Crystal	Space group	Functional	Bulk modulus [GPa]
LaPtSn	Cmc21	r2SCAN meta-GGA	89